[r²SCAN on HSE06 geometries] zinc-blende Si0.5Ge0.5, iron on the silicon site, an ordered alloy, charge -1, spin 5/2, about Td symmetry, nucleus: Ge with 4 Si at 2.39 to 2.40 Å, 6.06 Å from the atom with the most spin, mean of 12 alike (remark: the ground state is unsure; the isotropic part lacks core polarization): isotropic component of the germanium-73 hyperfine tensor = -1.48 MHz, b(⁷³Ge) (hyperfine tensor with A∥ = a + 2b) = -0.23 MHz
[DD-PBE0 on HSE06 geometries] germanium-I, nitrogen–vacancy pair, at the measured lattice, charge -2, spin 1/2, about Cs symmetry, nucleus: Ge with 4 Ge at 2.45 to 2.47 Å, 4.28 Å from the atom with the most spin, mean of 2 alike (remark: probably depends on the cell's size; sensitive to the k-mesh; the isotropic part lacks core polarization): isotropic component of the germanium-73 hyperfine tensor = -4.85 MHz, b(⁷³Ge) (hyperfine tensor with A∥ = a + 2b) = -1.24 MHz
[HSE06] quartz-type germania, complex formed by hafnium on the germanium site and phosphorus on the germanium site, charge 0, spin 1/2, about C1 symmetry, nucleus: Ge with 3 O at 1.77 to 1.79 Å, with the most spin (remark: this charge is never the stable one; the isotropic part lacks core polarization): isotropic component of the germanium-73 hyperfine tensor = -833 MHz, b(⁷³Ge) (hyperfine tensor with A∥ = a + 2b) = -19.7 MHz